Computed values

Calculations on Si2CGe (P3m1) (uniaxial strain ∥ [1-100]: +1.5%) with rev-vdW-DF2 yield an electronic DOS in a window of about ±0.4 eV centered on the Fermi energy of 0.218 states/eV per atom.